DFT results

Within r2SCAN, ZrSiS(001) surface (space group No. 129) is found to have a specific surface energy of 0.4 J/m².